DFT (r2SCAN) run on V3Mo5 (P4/mmm) finished: D(E) averaged from about 0.4 eV below to about 0.4 eV above E_F = 0.604 states/eV per atom
optB88-vdW run on Nb2CuZn3 (P6_3/mmc), neutral Cu vacancy (V_Cu), 36-atom host supercell finished: D(E) averaged from about 0.4 eV below to about 0.4 eV above E_F = 0.868 states/eV per atom
TASK run on ZrNi8Zn3 (P3m1), neutral Zr-on-Ni antisite defect (Zr_Ni) (site 2 of 4), 36-atom host supercell finished: D(E) averaged from about 0.4 eV below to about 0.4 eV above E_F = 0.787 states/eV per atom
MS-B86bl run on Au6Si (P4/mmm) finished: D(E) averaged from about 0.4 eV below to about 0.4 eV above E_F = 0.318 states/eV per atom
DFT (r2SCAN) run on Hf2Si (dihafnium silicide) (I4/mcm) finished: D(E) averaged from about 0.4 eV below to about 0.4 eV above E_F = 0.394 states/eV per atom
DFT (PBEsol) run on C14 HfFe2 (P63/mmc) finished: D(E) averaged from about 0.4 eV below to about 0.4 eV above E_F = 0.978 states/eV per atom, degree of spin polarisation around E_F = -9.53 %, highest spin magnetic moment among all atomic sites = 1.656 Bohr magnetons
vdW-DF3-opt2 run on SrRhGe2Si (I4mm) finished: D(E) averaged from about 0.4 eV below to about 0.4 eV above E_F = 0.370 states/eV per atom
r²SCAN+D3(BJ) run on YTa7Se4 (C2/m), two dopants in close proximity finished: D(E) averaged from about 0.4 eV below to about 0.4 eV above E_F = 0.534 states/eV per atom, energy of the pair relative to the two isolated defects = -0.265 eV
hybrid DFT (HSE06) run on MnRhAsO (P4/nmm), neutral Rh vacancy (V_Rh), 32-atom host supercell finished: D(E) averaged from about 0.4 eV below to about 0.4 eV above E_F = 0.190 states/eV per atom, total spin magnetic moment of the cell = 0.017 Bohr magnetons, highest spin magnetic moment among all atomic sites = 4.197 Bohr magnetons
hybrid DFT (HSE06) run on W3ReS2Se6 (Pm), neutral W vacancy (V_W) (site 1 of 3), 24-atom host supercell finished: D(E) averaged from about 0.4 eV below to about 0.4 eV above E_F = 0.340 states/eV per atom
HISS run on ScRuGa (P-62m), neutral Ga-on-Sc antisite defect (Ga_Sc), 27-atom host supercell finished: D(E) averaged from about 0.4 eV below to about 0.4 eV above E_F = 0.336 states/eV per atom
hybrid DFT (HSE06) run on NpH3 (P-3m1), neutral Np vacancy, 48-atom cell finished: D(E) averaged from about 0.4 eV below to about 0.4 eV above E_F = 0.146 states/eV per atom, degree of spin polarisation around E_F = -19.86 %, total spin magnetic moment of the cell = 2.703 Bohr magnetons, highest spin magnetic moment among all atomic sites = 2.952 Bohr magnetons
r²SCAN+rVV10 run on TaPd2 (Immm) finished: D(E) averaged from about 0.4 eV below to about 0.4 eV above E_F = 0.558 states/eV per atom
hybrid DFT (HSE06) run on tetragonal ZnV2O4, Si incorporated on the Zn sublattice (Si_Zn), 1 of 4 replaced (remark: not the ground state) finished: D(E) averaged from about 0.4 eV below to about 0.4 eV above E_F = 0.042 states/eV per atom, degree of spin polarisation around E_F = 99.99 %, total spin magnetic moment of the cell = 18 Bohr magnetons, highest spin magnetic moment among all atomic sites = 2.135 Bohr magnetons
hybrid DFT (HSE06) run on HfTi3C2As2 (P3m1), Sc incorporated on the Ti sublattice (Sc_Ti) (site 1 of 3), 1 of 12 replaced finished: D(E) averaged from about 0.4 eV below to about 0.4 eV above E_F = 0.432 states/eV per atom
SG4 run on Sr2PtNi3Ge4 (C222), Cu incorporated on the Ni sublattice (Cu_Ni) (4-fold site), 1 of 9 replaced finished: D(E) averaged from about 0.4 eV below to about 0.4 eV above E_F = 0.541 states/eV per atom
DFT (r2SCAN) run on CaAl2Si2 (P6_3/mmc), Ge incorporated on the Si sublattice (Ge_Si), 1 of 12 replaced finished: D(E) averaged from about 0.4 eV below to about 0.4 eV above E_F = 0.143 states/eV per atom
r²SCAN+SOC run on La8GeSe4S3 (R-3m), Br incorporated on the Se sublattice (Br_Se) (site 2 of 2), with 25% bromine finished: D(E) averaged from about 0.4 eV below to about 0.4 eV above E_F = 0.466 states/eV per atom
DFT (PBEsol) run on LaYPd2 (P4/mmm), Ag incorporated on the Pd sublattice (Ag_Pd), 1 of 16 replaced finished: D(E) averaged from about 0.4 eV below to about 0.4 eV above E_F = 0.811 states/eV per atom
rMS-RPBEl run on Nb3Au2 (I4/mmm), Ru incorporated on the Au sublattice (Ru_Au), 1 of 10 replaced finished: D(E) averaged from about 0.4 eV below to about 0.4 eV above E_F = 0.698 states/eV per atom
WC run on MgAu6 (P4/mmm), neutral Au vacancy (12-fold site), 28-atom cell finished: D(E) averaged from about 0.4 eV below to about 0.4 eV above E_F = 0.286 states/eV per atom
BLYP run on Ti4Nb4Si5Ge3 (Pm) finished: D(E) averaged from about 0.4 eV below to about 0.4 eV above E_F = 0.553 states/eV per atom
DFT (r2SCAN) run on Zr3Ru4Ga (R-3m), In incorporated on the Ga sublattice (In_Ga), 1 of 4 replaced finished: D(E) averaged from about 0.4 eV below to about 0.4 eV above E_F = 0.384 states/eV per atom
r²SCAN+SOC run on SrInBi2 (P4/mmm) finished: D(E) averaged from about 0.4 eV below to about 0.4 eV above E_F = 0.423 states/eV per atom